optB88-vdW//rev-vdW-DF2 predicts that the surface reaction CCHCHCHC_ads → CCHCHCC_ads + H_ads on single-crystal Mo(110) (remark: not checked against measurements) has a reaction energy at infinite separation of the adsorbed species of -0.32 eV.
r²SCAN+rVV10//rev-vdW-DF2 gives the reaction iPr-amd* → CH3CH(CH3)NC(CH2)NCH(CH3)CH3* + H* on Ni/Si-terminated NiSi(111) (iPr-amd: N,N'-diisopropylacetamidinate) (remark: not checked against measurements) a reaction energy at infinite separation of the adsorbed species of 0.03 eV.
optB88-vdW//r²SCAN+rVV10 gives the reaction [CH3O3S]* + Ru(tmm)(CO)3 → [CH3O3S]Ru(tmm)(CO)2* + CO (Ru(tmm)(CO)3 = tricarbonyl(trimethylenemethane)ruthenium) at a full inhibitor layer of methanesulfonic acid (bound by MeSO3H + OH* → CH3SO3* + H2O; 0.7 per nm²) on methyl-functionalized amorphous SiO<sub>2</sub> (model of SiOCH) with 2.8 Si-CH<sub>3</sub>/nm² and 1.4 OH/nm² (slab cell with a surface area of 1.45 nm²) (remark: not checked against measurements; one patch of a glass that a learned potential made; the slab may have a lower form) a ΔE<sub>rxn</sub> (separated reactants → adsorbed products) of 0.93 eV and a ΔE<sub>r</sub> for non-interacting reactants going to non-interacting products of 1.07 eV.
r²SCAN+rVV10//rev-vdW-DF2 predicts that the elementary step Mo(NH<sub>3</sub>)F* → Mo(NH<sub>2</sub>)F* + H* on β-Mo<sub>2</sub>N(001) (Mo/N termination) (remark: this method puts whole depositions too far uphill) has a reaction energy at infinite separation of the adsorbed species of -1.12 eV.
rev-vdW-DF2 gives the decomposition of adsorbed SiBrI<sub>3</sub> to adsorbed SiBrI<sub>2</sub> and adsorbed I on silicon-terminated TiSi(210) (indexed with b < c < a) (remark: not checked against measurements; an adsorbate has partly split) a reaction energy at infinite separation of the adsorbed species of -0.84 eV.
r²SCAN on r²SCAN+rVV10 geometries gives the reaction Si-H + HF → Si-F + H2 of one molecule with one Si-H bond in hydrogenated amorphous silicon carbide (SiC:H) with 42% H (modelled as Si40C44H60) (at one 1.49 Å bond picked for a low transition state, with the attacked Si bonded to H at 1.49, C at 1.85, C at 1.93 and C at 1.97 Å, and the leaving H to 1 Si) (remark: the same calculation in r2SCAN+rVV10 missed its lab check on reaction energies; the glass is a bond-switching model) a reaction energy (relative to the gas-phase molecule and pristine glass, by-product in the gas phase, negative if exothermic) of -1.38 eV.
optB88-vdW//r²SCAN+rVV10 gives the reaction Hf(MeCp)2Me2 → C14H19Hf* + H* (by C-H scission; Hf(MeCp)2Me2 = dimethylbis(methylcyclopentadienyl)hafnium) at a full inhibitor layer of aniline (bound by aniline → C6H6N* + ½ H2; 2.0 per nm²), less one molecule per cell, on clean tungsten (110) surface (slab cell with a surface area of 1.48 nm²) (remark: not checked against measurements) a ΔE<sub>rxn</sub> (separated reactants → adsorbed products) of -1.68 eV.
optB88-vdW//rev-vdW-DF2 gives the reaction Ti(N(CH3)2)Cl* → Ti(N(CH3)2)* + Cl* on N/Ti-terminated TiN(100) (remark: this method puts whole depositions too far uphill) a reaction energy at infinite separation of the adsorbed species of 1.56 eV.
r²SCAN+rVV10//rev-vdW-DF2 predicts that F–H bond scission in adsorbed HF on Ru(0001) with a F precoverage of 9.8 × 10^14 cm⁻² (lateral cell area: 1.02 nm²) (remark: not checked against measurements; an adsorbed state may be short-lived) has a reaction energy at infinite separation of the adsorbed species of 0.45 eV.
RPBE//rev-vdW-DF2 gives the reaction Mo(PF3)3* → Mo(PF3)2* + PF3* on Si-terminated tetragonal MoSi2(112) (remark: this method puts whole depositions too far uphill) a reaction energy at infinite separation of the adsorbed species of 0.09 eV.
rev-vdW-DF2 predicts that CHNH* → CNH* + H* on Al/Co-terminated CoAl(110) (remark: not checked against measurements) has a reaction energy at infinite separation of the adsorbed species of -0.01 eV.
ωB97M-V//r²SCAN+rVV10 predicts that the ligand transfer O* + SOCl2 → O-SOCl* + Cl*, which hands Cl to a top Hf atom (originally bonded to 6 O) on pristine monoclinic HfO<sub>2</sub>(-111) (A = 1.31 nm² per surface cell) (remark: not checked against measurements; the ligand ends on another atom) has a reaction energy with the separated reactants as the zero of energy of -3.48 eV.
r²SCAN+rVV10//rev-vdW-DF2 predicts that the loss of one CH<sub>3</sub>N(CH<sub>2</sub>)CH<sub>2</sub>CH<sub>2</sub>N(CH<sub>3</sub>)CH<sub>3</sub> ligand from Co(CH<sub>3</sub>N(CH<sub>2</sub>)CH<sub>2</sub>CH<sub>2</sub>N(CH<sub>3</sub>)CH<sub>3</sub>)Cl<sub>2</sub>* to form CoCl<sub>2</sub>* and CH<sub>3</sub>N(CH<sub>2</sub>)CH<sub>2</sub>CH<sub>2</sub>N(CH<sub>3</sub>)CH<sub>3</sub>* on silicon-terminated CoSi<sub>2</sub>(111) (remark: this method puts whole depositions too far uphill) has a reaction energy at infinite separation of the adsorbed species of -0.56 eV.
RPBE//rev-vdW-DF2 gives F-precovered Ir(111) (13.6 × 10¹⁴ F cm⁻²): N<sub>2</sub>* → 2 N* (lateral cell area: 1.03 nm²) (remark: not checked against measurements) a reaction energy at infinite separation of the adsorbed species of 3.09 eV.
r²SCAN+rVV10//rev-vdW-DF2 gives the elementary step *Al(acac)(CH<sub>3</sub>)<sub>2</sub> → *Al(CH<sub>3</sub>)<sub>2</sub> + *acac on IrAl(110) (Al/Ir-terminated) (acac: acetylacetonate) (remark: this method puts whole depositions too far uphill; a bond is so stretched that an adsorbate may be little more than its pieces) a reaction energy at infinite separation of the adsorbed species of 0.70 eV.
RPBE//rev-vdW-DF2 predicts that the surface reaction CH<sub>3</sub>CCH_ads → CH<sub>3</sub>CC_ads + H_ads on single-crystal Cu(111) (remark: not checked against measurements) has a reaction energy at infinite separation of the adsorbed species of 0.37 eV.